Relaxed structures from a DFT study of Zn on Al's site at the Sb core of the 30° Shockley partial in AlSb (F-43m)

They can include metastable forms and reference structures, such as a clean host or a free molecule. Learned potentials proposed many of the starting structures, and made any amorphous part.

The defect in the dipole's cell (Al287Sb288Zn, charge -3), relaxed in r2SCAN:
576
Lattice="23.3494 -21.4254 1.0394 22.1577 21.4254 -0.9375 0 0 17.4789" pbc="T T T"
Sb 13.608 10.24 -0.396
Al 16.148 11.125 -0.26
Al 31.299 11.16 -0.326
Sb 18.729 6.68 -0.211
Sb 26.313 6.675 -0.178
Al 21.256 7.563 -0.175
Al 28.827 7.567 -0.236
Sb 21.231 10.238 -0.188
Sb 28.795 10.235 -0.238
Al 23.756 11.129 -0.182
Sb 16.179 13.809 -0.232
Al 18.719 14.696 -0.153
Al 26.281 14.702 -0.17
Al 18.792 4.004 -0.14
Al 26.386 4.003 -0.118
Sb 23.76 13.801 -0.14
Sb 18.782 17.372 -0.06
Sb 26.311 17.368 -0.083
Al 16.565 0.443 0.031
Al 24.015 0.436 0.032
Al 21.323 18.28 -0.031
Sb 14.116 -0.494 0.113
Al 14.133 -3.173 0.285
Al 29.267 -3.118 0.254
Sb 31.91 -7.563 0.426
Sb 34.461 -3.908 0.418
Al 11.691 -6.851 0.485
Al 34.442 -6.615 0.526
Sb 11.703 -4.23 0.509
Sb 9.139 -7.617 0.653
Al 6.659 -3.117 0.791
Al 37.023 -3.064 0.913
Sb 6.723 -0.46 1.028
Al 4.281 0.454 1.057
Sb 44.858 -0.463 1.171
Al 42.374 0.449 1.235
Sb 4.628 3.123 1.346
Sb 37.187 -0.403 1.369
Al 7.219 3.967 1.484
Sb 7.243 6.665 1.52
Al 37.577 4.083 1.619
Sb 37.621 6.743 1.657
Al 9.791 7.531 1.716
Sb 12.436 3.043 1.847
Sb 35.069 3.262 1.811
Al 32.587 7.627 1.805
Sb 32.572 10.281 1.831
Al 12.341 11.166 1.764
Sb 14.909 6.67 1.872
Sb 30.094 6.683 1.94
Sb 17.428 10.242 1.937
Al 14.952 3.983 1.956
Al 30.157 4.008 2.005
Sb 22.531 6.676 2.017
Al 17.44 7.561 1.961
Al 25.05 7.566 2.008
Sb 25.019 10.238 1.999
Al 19.961 11.129 1.995
Al 27.538 11.134 1.955
Sb 19.977 13.806 2.034
Sb 27.536 13.8 1.994
Sb 10.391 -0.642 2.127
Sb 32.736 -0.451 2.12
Sb 20.084 3.116 2.065
Sb 27.652 3.11 2.071
Al 22.599 4.003 2.08
Al 22.507 14.702 2.054
Sb 22.556 17.375 2.146
Al 25.084 18.29 2.126
Sb 17.786 -0.457 2.248
Sb 25.303 -0.459 2.222
Al 12.809 0.391 2.249
Al 20.269 0.445 2.223
Al 27.81 0.437 2.183
Sb 20.394 -18.296 2.401
Al 22.921 -17.395 2.371
Sb 22.994 -14.716 2.448
Al 22.991 -6.69 2.45
Sb 22.93 -4.016 2.375
Al 17.886 -3.13 2.385
Al 25.45 -3.13 2.382
Al 17.975 -13.804 2.507
Al 25.528 -13.831 2.467
Sb 25.548 -11.15 2.49
Sb 17.979 -11.135 2.532
Al 28.084 -10.27 2.546
Al 20.496 -10.249 2.485
Sb 20.472 -7.576 2.464
Sb 28.072 -7.588 2.507
Al 15.433 -6.711 2.53
Sb 15.395 -4.043 2.471
Sb 30.562 -4.012 2.482
Al 33.087 -3.076 2.534
Al 30.604 -6.691 2.586
Al 35.05 0.723 2.619
Sb 33.165 -11.189 2.696
Al 12.951 -10.315 2.652
Sb 12.95 -7.672 2.663
Sb 35.713 -7.558 2.743
Al 10.434 -3.257 2.652
Al 7.888 -6.707 2.856
Sb 7.897 -4.055 2.936
Al 38.262 -6.702 2.983
Sb 38.319 -4.022 3.073
Al 40.883 -3.144 3.175
Sb 3.036 -0.455 3.232
Zn 8.098 0.418 3.156
Al 0.561 0.453 3.296
Sb 41.134 -0.474 3.406
Al 38.643 0.4 3.509
Sb 8.518 3.017 3.632
Sb 38.797 3.102 3.754
Sb 11.082 6.604 3.922
Al 36.369 7.62 3.864
Al 11.059 3.886 3.967
Al 33.867 4.187 4.007
Sb 33.829 6.825 3.998
Al 13.604 7.549 4.032
Sb 13.613 10.249 3.973
Al 31.311 11.156 4.036
Al 28.833 7.577 4.13
Sb 28.8 10.245 4.129
Al 16.15 11.136 4.111
Sb 16.173 13.821 4.143
Sb 16.27 3.11 4.175
Sb 31.424 3.112 4.178
Al 18.79 4.003 4.231
Al 26.383 4.003 4.25
Sb 18.729 6.679 4.16
Sb 26.32 6.676 4.191
Al 21.255 7.564 4.195
Sb 21.234 10.239 4.181
Al 23.758 11.133 4.187
Sb 23.768 13.806 4.226
Al 18.714 14.701 4.223
Al 26.29 14.713 4.193
Al 31.517 0.415 4.33
Sb 23.874 3.11 4.276
Sb 18.77 17.377 4.324
Sb 26.341 17.38 4.275
Al 21.31 18.282 4.347
Sb 21.534 -0.451 4.421
Sb 29.019 -0.459 4.413
Al 16.49 0.439 4.4
Al 24.035 0.438 4.399
Sb 24.164 -18.293 4.548
Sb 14.019 -0.472 4.486
Al 19.143 -17.4 4.603
Al 26.718 -17.405 4.574
Al 21.736 -13.825 4.641
Sb 24.26 -7.582 4.646
Al 19.207 -6.687 4.65
Sb 19.15 -4.016 4.581
Sb 26.73 -4.024 4.591
Al 14.108 -3.146 4.64
Al 21.656 -3.124 4.55
Al 29.254 -3.122 4.633
Sb 19.214 -14.719 4.677
Sb 26.787 -14.721 4.652
Al 29.338 -13.854 4.739
Sb 29.363 -11.16 4.743
Sb 21.752 -11.146 4.669
Al 24.279 -10.26 4.671
Al 16.72 -10.247 4.728
Sb 16.697 -7.581 4.715
Al 26.788 -6.7 4.677
Sb 14.214 -11.153 4.83
Sb 31.915 -7.563 4.795
Al 11.675 -6.764 4.835
Sb 11.651 -4.124 4.843
Sb 34.479 -3.908 4.783
Al 31.902 -10.264 4.857
Al 34.448 -6.617 4.893
Sb 9.146 -7.612 5.011
Al 6.694 -3.08 5.161
Al 35.108 0.723 5.235
Al 37.062 -3.1 5.263
Sb 6.812 -0.424 5.316
Al 4.348 0.442 5.412
Sb 44.806 -0.46 5.572
Al 42.314 0.447 5.645
Sb 37.418 -0.473 5.721
Sb 4.64 3.119 5.703
Al 7.241 3.943 5.788
Sb 7.254 6.647 5.888
Al 37.604 4.085 5.959
Sb 37.63 6.745 6.027
Sb 35.113 3.239 6.135
Al 9.799 7.524 6.073
Al 12.341 11.166 6.133
Sb 10.294 -0.631 6.188
Sb 12.431 3.035 6.209
Sb 14.908 6.668 6.24
Al 32.581 7.645 6.209
Sb 32.568 10.299 6.216
Al 14.94 3.979 6.326
Al 30.147 4.017 6.343
Sb 30.09 6.692 6.31
Al 17.438 7.56 6.329
Sb 17.43 10.241 6.304
Al 27.539 11.136 6.324
Sb 20.081 3.117 6.437
Sb 27.644 3.113 6.441
Sb 22.532 6.676 6.387
Al 25.051 7.567 6.375
Sb 25.021 10.239 6.367
Al 19.963 11.127 6.363
Sb 19.983 13.803 6.401
Sb 27.537 13.803 6.36
Al 22.513 14.702 6.419
Sb 32.956 -0.391 6.474
Al 22.598 4.002 6.451
Sb 22.569 17.375 6.508
Al 25.099 18.288 6.478
Sb 25.271 -0.461 6.613
Sb 17.756 -0.449 6.607
Al 12.658 0.365 6.638
Al 20.249 0.445 6.587
Al 27.768 0.439 6.583
Al 22.911 -17.396 6.742
Sb 20.381 -18.298 6.775
Sb 22.991 -14.716 6.819
Al 25.525 -13.827 6.835
Sb 20.469 -7.573 6.84
Al 22.988 -6.69 6.824
Sb 15.372 -4.022 6.835
Sb 22.924 -4.016 6.752
Sb 30.588 -3.99 6.847
Al 17.868 -3.121 6.754
Al 25.442 -3.131 6.757
Al 17.981 -13.799 6.876
Sb 17.979 -11.13 6.907
Sb 25.551 -11.145 6.859
Al 28.088 -10.263 6.913
Al 20.496 -10.246 6.859
Sb 28.083 -7.578 6.875
Al 15.421 -6.689 6.899
Al 33.119 -3.042 6.891
Al 12.94 -10.274 7.022
Sb 12.927 -7.622 7.018
Al 30.618 -6.676 6.953
Al 10.402 -3.119 7.017
Sb 33.168 -11.194 7.064
Sb 35.709 -7.558 7.116
Al 7.891 -6.707 7.216
Sb 7.908 -4.058 7.298
Al 38.256 -6.698 7.365
Sb 38.302 -4.016 7.472
Al 8.228 0.334 7.544
Al 40.864 -3.135 7.558
Sb 3.061 -0.456 7.572
Al 0.59 0.456 7.649
Sb 41.046 -0.457 7.829
Al 38.545 0.474 7.968
Sb 8.507 3.021 7.994
Sb 38.782 3.149 8.139
Al 36.365 7.623 8.231
Al 11.071 3.88 8.327
Al 33.865 4.066 8.349
Sb 11.075 6.598 8.291
Sb 13.612 10.244 8.342
Sb 33.854 6.736 8.355
Al 13.601 7.543 8.398
Al 31.302 11.179 8.408
Sb 16.264 3.11 8.544
Sb 31.39 3.139 8.535
Sb 18.728 6.68 8.529
Al 28.828 7.574 8.503
Sb 28.799 10.245 8.499
Al 16.151 11.128 8.479
Sb 16.181 13.811 8.509
Al 31.603 0.476 8.616
Sb 23.872 3.11 8.649
Al 18.783 4.003 8.601
Al 26.384 4.005 8.622
Sb 26.314 6.678 8.563
Al 21.255 7.565 8.565
Sb 21.234 10.241 8.552
Al 23.759 11.134 8.557
Sb 23.769 13.808 8.596
Al 18.722 14.697 8.588
Al 26.292 14.713 8.559
Sb 26.334 17.382 8.644
Sb 29.096 -0.449 8.746
Sb 18.788 17.373 8.682
Al 21.33 18.281 8.71
Sb 21.494 -0.451 8.8
Al 16.459 0.438 8.768
Al 23.999 0.437 8.781
Sb 24.173 -18.291 8.91
Al 26.725 -17.401 8.921
Al 21.639 -3.123 8.922
Sb 13.981 -0.459 8.851
Al 19.145 -17.394 8.981
Sb 19.215 -14.715 9.048
Sb 26.79 -14.718 9.017
Al 21.738 -13.824 9.013
Sb 21.758 -11.146 9.038
Al 24.283 -10.258 9.04
Sb 24.267 -7.58 9.014
Al 19.192 -6.683 9.022
Al 26.795 -6.695 9.043
Sb 19.129 -4.01 8.953
Sb 26.741 -4.017 8.957
Al 14.09 -3.127 9.014
Al 29.268 -3.117 8.995
Al 29.341 -13.852 9.093
Sb 29.363 -11.16 9.109
Al 16.709 -10.243 9.098
Sb 16.679 -7.573 9.086
Sb 14.195 -11.136 9.2
Al 31.902 -10.266 9.223
Sb 31.911 -7.566 9.165
Al 11.662 -6.718 9.202
Sb 11.622 -4.075 9.199
Sb 34.461 -3.91 9.157
Al 34.442 -6.617 9.266
Sb 9.143 -7.596 9.379
Al 6.695 -3.116 9.515
Al 37.022 -3.066 9.653
Sb 6.802 -0.44 9.707
Al 4.328 0.453 9.762
Sb 44.866 -0.464 9.932
Al 42.38 0.447 9.988
Sb 37.185 -0.405 10.11
Sb 4.627 3.125 10.067
Al 7.216 3.958 10.15
Sb 7.249 6.657 10.248
Al 37.578 4.082 10.359
Sb 37.622 6.742 10.396
Al 9.797 7.526 10.441
Sb 35.069 3.263 10.55
Al 32.588 7.639 10.543
Al 12.342 11.163 10.503
Sb 12.428 3.045 10.583
Sb 14.906 6.671 10.61
Sb 32.569 10.297 10.567
Sb 10.281 -0.594 10.676
Al 14.94 3.983 10.695
Al 30.158 4.014 10.744
Sb 30.097 6.69 10.678
Al 17.438 7.561 10.7
Al 25.046 7.565 10.748
Sb 17.429 10.243 10.677
Sb 25.018 10.237 10.738
Al 19.962 11.131 10.734
Al 27.537 11.134 10.693
Sb 27.532 13.801 10.73
Sb 20.071 3.113 10.807
Sb 27.654 3.113 10.81
Al 22.59 3.999 10.821
Sb 22.526 6.673 10.758
Sb 19.983 13.808 10.774
Al 22.515 14.705 10.791
Sb 32.737 -0.452 10.858
Al 27.812 0.44 10.921
Sb 22.573 17.38 10.885
Al 25.107 18.29 10.855
Sb 25.305 -0.458 10.958
Sb 17.696 -0.445 10.999
Al 12.657 0.383 11.024
Al 20.206 0.441 10.969
Sb 20.398 -18.298 11.141
Al 22.925 -17.397 11.108
Sb 22.929 -4.016 11.113
Al 17.849 -3.116 11.13
Al 25.449 -3.129 11.121
Sb 22.996 -14.718 11.188
Al 17.976 -13.802 11.246
Al 25.529 -13.831 11.203
Sb 25.551 -11.151 11.229
Al 20.497 -10.248 11.224
Sb 20.472 -7.575 11.201
Sb 28.074 -7.588 11.244
Al 22.991 -6.69 11.189
Sb 15.348 -4.011 11.212
Sb 30.563 -4.013 11.221
Sb 17.98 -11.133 11.269
Al 28.085 -10.269 11.28
Al 15.407 -6.679 11.274
Al 30.606 -6.693 11.324
Al 33.088 -3.077 11.273
Sb 33.167 -11.193 11.433
Al 12.928 -10.237 11.394
Sb 12.897 -7.571 11.405
Al 10.381 -3.104 11.389
Al 35.048 0.724 11.357
Sb 35.713 -7.56 11.483
Al 7.887 -6.718 11.587
Al 38.262 -6.704 11.723
Sb 7.904 -4.068 11.665
Sb 38.32 -4.023 11.813
Al 40.885 -3.146 11.915
Al 8.204 0.404 11.903
Sb 3.108 -0.453 11.966
Al 0.611 0.449 12.04
Sb 41.131 -0.476 12.15
Al 38.64 0.398 12.25
Sb 8.483 3.069 12.363
Sb 38.8 3.099 12.492
Al 36.365 7.631 12.592
Al 11.06 3.889 12.691
Al 33.867 4.19 12.745
Sb 11.071 6.604 12.665
Sb 33.828 6.828 12.734
Sb 13.61 10.242 12.714
Al 13.601 7.541 12.771
Al 31.313 11.158 12.777
Sb 16.25 3.103 12.918
Sb 31.425 3.113 12.915
Sb 18.721 6.672 12.9
Sb 26.32 6.677 12.929
Al 21.249 7.56 12.936
Al 28.833 7.58 12.869
Sb 21.231 10.237 12.92
Sb 28.801 10.249 12.868
Al 16.148 11.132 12.851
Al 23.758 11.132 12.927
Sb 16.173 13.819 12.882
Al 26.295 14.708 12.934
Sb 23.874 3.11 13.013
Al 18.777 3.994 12.974
Al 26.383 4.003 12.988
Sb 23.77 13.806 12.966
Al 18.715 14.699 12.961
Sb 26.341 17.381 13.022
Sb 21.526 -0.453 13.141
Sb 29.022 -0.459 13.149
Al 24.029 0.438 13.129
Al 31.519 0.416 13.067
Sb 18.774 17.376 13.062
Al 21.317 18.281 13.083
Al 16.393 0.432 13.178
Sb 24.174 -18.295 13.285
Al 19.146 -17.401 13.342
Al 26.723 -17.405 13.3
Sb 19.141 -4.015 13.309
Sb 26.732 -4.025 13.328
Al 21.65 -3.125 13.284
Sb 13.88 -0.467 13.288
Sb 19.217 -14.721 13.413
Sb 26.79 -14.722 13.39
Al 21.738 -13.827 13.379
Sb 21.755 -11.149 13.406
Al 24.281 -10.261 13.409
Sb 16.691 -7.577 13.44
Sb 24.262 -7.584 13.382
Al 19.202 -6.686 13.383
Al 26.79 -6.701 13.414
Al 14.079 -3.132 13.408
Al 29.256 -3.123 13.37
Al 29.338 -13.849 13.461
Sb 29.363 -11.157 13.477
Sb 14.207 -11.138 13.546
Al 16.718 -10.244 13.461
Sb 31.915 -7.565 13.534
Sb 34.478 -3.909 13.522
Al 31.903 -10.265 13.593
Al 11.632 -6.666 13.606
Al 34.448 -6.617 13.632
Sb 11.574 -3.99 13.62
Sb 9.137 -7.608 13.753
Al 6.713 -3.146 13.893
Al 37.061 -3.1 14.001
Al 35.105 0.724 13.972
Sb 6.912 -0.471 14.076
Al 4.414 0.445 14.156
Sb 44.82 -0.46 14.301
Al 42.324 0.447 14.379
Sb 4.636 3.124 14.444
Sb 37.412 -0.473 14.46
Al 7.206 3.99 14.536
Sb 7.246 6.679 14.622
Al 37.603 4.085 14.691
Sb 37.63 6.745 14.751
Al 9.797 7.532 14.817
Sb 35.112 3.24 14.873
Al 32.581 7.642 14.948
Al 12.341 11.167 14.874
Sb 12.388 3.029 14.966
Sb 14.893 6.652 14.985
Sb 30.09 6.69 15.048
Sb 17.424 10.232 15.044
Sb 32.567 10.296 14.956
Al 14.927 3.959 15.071
Al 30.147 4.016 15.081
Sb 22.53 6.673 15.125
Al 17.429 7.549 15.07
Al 25.049 7.562 15.114
Sb 25.016 10.234 15.107
Al 19.958 11.122 15.103
Al 27.535 11.125 15.066
Sb 19.981 13.799 15.14
Sb 27.525 13.791 15.108
Sb 32.954 -0.391 15.212
Sb 20.082 3.113 15.173
Sb 27.645 3.111 15.178
Al 22.599 4 15.189
Al 22.511 14.699 15.16
Sb 22.567 17.374 15.248
Al 25.097 18.287 15.227
Sb 17.771 -0.458 15.321
Sb 25.275 -0.463 15.34
Al 20.261 0.442 15.31
Al 27.77 0.438 15.317
Sb 20.386 -18.297 15.514
Al 22.919 -17.398 15.481
Sb 22.927 -4.019 15.482
Al 17.874 -3.129 15.489
Al 25.444 -3.133 15.491
Al 12.635 0.392 15.528
Sb 22.993 -14.718 15.558
Al 17.982 -13.801 15.61
Al 25.527 -13.829 15.574
Sb 17.981 -11.133 15.636
Sb 25.552 -11.147 15.598
Al 20.498 -10.249 15.593
Sb 20.471 -7.577 15.57
Sb 28.083 -7.579 15.613
Al 15.427 -6.706 15.634
Al 22.99 -6.692 15.559
Sb 15.379 -4.04 15.565
Sb 30.588 -3.99 15.585
Al 33.119 -3.041 15.63
Al 12.939 -10.282 15.742
Al 28.088 -10.264 15.651
Sb 12.927 -7.629 15.729
Al 30.618 -6.676 15.692
Sb 33.166 -11.189 15.805
Sb 35.709 -7.557 15.856
Al 10.387 -3.25 15.931
Al 7.882 -6.745 15.965
Al 38.256 -6.699 16.103
Sb 7.873 -4.095 16.067
Sb 38.302 -4.016 16.209
Al 40.863 -3.134 16.294
Sb 3.087 -0.455 16.3
Al 7.989 0.437 16.377
Al 0.605 0.454 16.373
Sb 10.383 -0.662 16.629
Sb 41.043 -0.456 16.558
Al 38.543 0.478 16.702
Sb 8.455 3.085 16.746
Sb 38.781 3.153 16.874
Sb 11.063 6.604 17.04
Al 36.369 7.606 16.958
Al 11.051 3.889 17.09
Al 33.864 4.062 17.088
Sb 33.853 6.731 17.093
Al 13.596 7.539 17.144
Sb 16.273 3.106 17.284
Sb 31.388 3.136 17.274
Al 31.6 0.474 17.356
Sb 23.875 3.108 17.386
Sb 21.516 -0.455 17.521
Sb 29.093 -0.451 17.485
Sb 24.175 -18.293 17.653
Al 19.145 -17.393 17.718
Al 26.727 -17.405 17.681
Sb 19.145 -4.021 17.681
Sb 26.74 -4.018 17.695
Al 21.652 -3.126 17.655
Sb 19.214 -14.714 17.786
Sb 26.789 -14.721 17.757
Al 21.737 -13.824 17.751
Al 29.336 -13.847 17.844
Sb 21.756 -11.146 17.776
Al 16.715 -10.258 17.831
Al 24.282 -10.258 17.779
Sb 16.692 -7.59 17.814
Sb 24.266 -7.58 17.752
Al 19.202 -6.692 17.754
Al 26.795 -6.696 17.783
Sb 14.203 -11.158 17.915
Sb 29.361 -11.155 17.85
Al 31.9 -10.263 17.965
